crystal; case; theory; remark; result
threefold-coordinated Si atom with one dangling bond and three O neighbours, near the interface between SiO2 and Si0.5Ge0.5(001) strained to the Si lattice; 3.6 Å into the amorphous SiO2 from interface 2, total charge 0, reaction: Si-H + H2O → Si-OH + H2; DFT-HSE06; "one path at one site in one model; an end point may not be fully relaxed; not checked against measurements"; ΔE‡ (forward) 1.55 eV
near-interface O vacancy in Al2SiO5/GaN(0001); 2.4 Å into the amorphous Al2SiO5 from interface 1, the Ga face, (0001), of GaN against Al2SiO5, total charge +1, reaction: among the atoms of Si-H-Si, a step that breaks O-Al, O-Si, O-Al and Si-H and forms O-H, Al-O and Si-Si; DFT-HSE06; "one path at one site in one model; a more direct path may be much lower; not checked against measurements"; ΔE‡ (forward) 2.83 eV
an O vacancy near the interface of HfO2 on Ga-terminated GaAs(001); 0.1 Å into the GaAs from interface 1, the upper cation-terminated (001) face of GaAs against HfO2, total charge 0, reaction: the O vacancy + H2 → 2 H on its cations; r2SCAN+rVV10; "one path at one site in one model; not checked against measurements"; ΔE‡ (forward) 1.44 eV
an O vacancy near the interface of Al2O3 on GaN(0001); 2.7 Å into the amorphous Al2O3 from interface 1, the Ga face, (0001), of GaN against Al2O3, total charge +2, reaction: H in the O vacancy + H on a nearby anion → the vacancy + H2; HISS; "one path at one site in one model; not checked against measurements"; "ΔE‡ (forward) 0.31 eV; activation energy of the reverse reaction 0.86 eV; ΔE_rxn -0.55 eV"